Simulation summary

At the HSE06 hybrid DFT level, a neutral Sb vacancy (site 3 of 4) in In4AlPSb4 (space group R3m) (30-atom cell, from the pure elements) (remark: doubtful: it includes the strain energy of another functional's geometry) shows a formation energy of 2.49 eV.
At the r2SCAN meta-GGA level, a neutral Al vacancy (12-fold site) in CoAl6Si2 (space group P31m) (27-atom cell, from the pure elements) shows a formation energy of 1.67 eV.
According to DFT (PBEsol), La3Zn2CdGa9 (space group F222) (remark: doubtful: it relaxed to a cell whose proportions differ from the given one's by over 8%) has a calculated band gap of 0.00 eV.
According to HSE06+BSE, ordered SrSi0.5Ge0.5H6 (space group R-3m) has a refractive index at 589 nm with excitons of 2.361.